First-principles data

formula	case	method	remark	O 1s binding energy shift relative to the substrate peak [eV]	core-hole screening contribution to the O 1s BE shift relative to the substrate signal [eV]
hexagonal La2O3 with a bare (0001) surface	surface O atom (bonded to 4 La; 0.6 Å below the adsorbate-free surface's top heavy atom) beside intact adsorbed pyridine, areal coverage of 0.83 per square nanometer	r²SCAN ΔSCF on r²SCAN+rVV10 geometries	its lab check passed, but had no case like this; the substrate's O line converged slowly; a little less sure, as it converged slowly	-0.15	0.05